ferric vanadate in #109 by r2SCAN+U => density 4.69 g/cm³, energy above competing phases 88 meV/atom; vs expt.: FeVO4 (phase not stated): density = 3.65 g/cm³ (crystalline phase)
Ga₂InOs in #102 by HSE06 => computed band gap 1.0 eV
GaNaSe₂ in #122 by r2SCAN+rVV10 => magnetic moment 0.0 μB per atom
cesium silver antimony chloride double perovskite in #225 by HSEsol => magnetic moment 0.0 μB per atom